1. Ag2W5 (space group C2/m), (110) slab, thickness t = 8.7 Å: r²SCAN+SOC near-Fermi-level density of states (DOS, window half-width ≈ 0.2 eV) 0.669 states/eV per atom
2. lutetium polonide (space group Fm-3m), (110) slab, thickness t = 8.7 Å: r2SCAN meta-GGA surface formation energy 0.53 J/m2